First-principles data

DD-PBE0 on HSE06 geometries predicts that the complex formed by tellurium at the arsenic position and a gallium-site vacancy in zinc-blende AsGa (charge -1, spin 1/2, about Cs symmetry, nucleus: As with 4 Ga at 2.45 to 2.48 Å, 4.06 Å from the atom with the most spin, mean of 2 alike) (remark: sensitive to the k-mesh; the isotropic part lacks core polarization) has an isotropic ⁷⁵As hyperfine coupling a of 14.9 MHz and an axial ⁷⁵As hyperfine coupling b (A∥ = a + 2b) of 18.2 MHz. HSE06 gives the complex formed by magnesium at the indium position and a phosphorus-site vacancy in cubic InP (space group F-43m) (charge +1, spin 1/2, about C3v symmetry, nucleus: P with 4 In at 2.52 to 2.59 Å, 2.52 Å from the atom with the most spin, mean of 3 alike) (remark: this charge is never the stable one; the isotropic part lacks core polarization) an isotropic ³¹P hyperfine coupling a of 15.9 MHz and an axial ³¹P hyperfine coupling b (A∥ = a + 2b) of 9.37 MHz. binary-encounter-Bethe (BEB) theory on G0W0 levels//ωB97X-D3(BJ) predicts that gaseous Si(OMe) (name: methoxosilicon) (remark: not checked against measurements) has an electron-impact ionization rate coefficient (Maxwellian electrons, kT = 2 eV) of 8.4e-16 m³/s, an electron-impact ionization rate coefficient (Maxwellian electrons, kT = 3 eV) of 4e-15 m³/s, an electron-impact ionization rate coefficient (Maxwellian electrons, kT = 5 eV) of 1.8e-14 m³/s and an electron-impact ionization rate coefficient (Maxwellian electrons, kT = 10 eV) of 7.1e-14 m³/s. HSE06 gives Al on Hf's site next to interstitial Cu in monoclinic HfO2 (space group P21/c) (charge +1, spin 1/2, about C1 symmetry, nucleus: O with 1 Cu at 1.95 Å and 3 Hf at 2.14 to 2.23 Å, 1.95 Å from the atom with the most spin) an isotropic ¹⁷O hyperfine coupling a of -38.7 MHz, an axial ¹⁷O hyperfine coupling b (A∥ = a + 2b) of -15.0 MHz, a quadrupole coupling eQVzz/h of ¹⁷O of -3.11 MHz, a field-gradient asymmetry η of 0.81, a net spin on the atom (in its Voronoi cell) of 0.082 electrons and a net s spin on the atom (in its PAW sphere) of 0.005 electrons. HSE06 gives B on Al's site next to Y on Al's site in wurtzite AlN (space group P63mc) (in its lowest form at each charge) (remark: not checked against measurements) a transition level above valence band (0/-1) of 5.49 eV, a pressure coefficient of the transition level's height above the valence band (0/-1) of 18 meV/GPa and a pressure coefficient of the transition level's depth below the conduction band (0/-1) of 25 meV/GPa. HSE06-D3(BJ) predicts that the band of the Si-N stretch of NH2 bonded to Si (3 modes per cell) at the reacting site before the step N-H* + RuCp2 → N-Ru(C5H5)* + CpH on β-Si3N4(0001) with 6.0 NH2/nm² and 6.0 NH/nm² (cell area 1.5 nm²) has a mean length of the stretching bonds of 1.724 Å. PBEsol on HSE06 geometries predicts that Mg on Zr's site next to Ti on Zr's site in monoclinic ZrO2 (space group P21/c) (charge -1, spin 1/2, about C1 symmetry, nucleus: Zr with 7 O at 2.06 to 2.26 Å, 2.26 Å from the atom with the most spin) (remark: this charge is never the stable one; the isotropic part lacks core polarization) has an axial ⁹¹Zr hyperfine coupling b (A∥ = a + 2b) of 0.21 MHz. optB88-vdW on rev-vdW-DF2 geometries gives an ordered monolayer of the thiol C2H6S (R-SH → RS* + ½ H2, R = ethyl) on bare Rh(111) (5.36 molecules per nm², 1 per cell) (remark: not checked against measurements) a reaction energy per molecule (from the uncoated surface and the gas, negative if favourable) of -1.94 eV. PBEsol predicts that the Nb_n cluster (n = 3) adsorbed on a 1T-phase PtSe2 monolayer (lowest-energy structure found, unreacted with the surface) (remark: the same calculation in r2SCAN+rVV10 missed its lab check; an atom lies within the surface; includes the cost of undoing the adatoms' reaction with the surface; includes a reaction with the surface; rests on an intact structure that is metastable against reacting with the surface) has a binding energy per atom against isolated adatoms (positive if bound) of -1.37 eV. PW6B95-D3(BJ)//ωB97X-D3(BJ) gives the gas-phase insertion BBr3 + GeH2 → BBr2GeH2Br a reaction enthalpy at 298 K of -166.7 kJ/mol. r²SCAN predicts that an O atom (bonded to 4 In; 3.52 Å from the defect) at interstitial H (charge -1; as a hydroxyl; nearest metals Zn at 2.2 Å, In at 2.5 Å, Zn at 2.5 Å, Zn at 2.6 Å and Zn at 2.7 Å) in amorphous In-Zn mixed oxide with a molar In-to-Zn ratio of 1:2 (remark: such values missed their lab check; a learned potential made the glass; it may ionize in a larger cell; metals trap two of the electrons, and in HSE06 such forms are almost never as stable as charge +1; includes a lasting rearrangement of the glass; the sign means little, as η is near 1) has a quadrupole coupling C_Q of ¹⁷O of -1.71 MHz and a field-gradient asymmetry η of 0.95. r2SCAN+rVV10 gives a RhAl(110)/FE-ZrO2(001) (Pca2_1)/RhAl(110) junction at zero bias (short circuit) (8 cation planes thick, CsCl-type RhAl strained to fit the film, abrupt single-domain model, polarization counted from cubic fluorite, polarized from bottom to top, with one O moved from the film's outermost layer into the electrode at the bottom interface, one per 80 Å², neutral cell, planes counted from the interface that the polarization points away from) (remark: not checked against measurements; the moved atom left the layer that it was put in) a mean cation Bader charge in cation plane 7 of 2.67 e and a mean cation Bader charge in cation plane 8 of 2.42 e.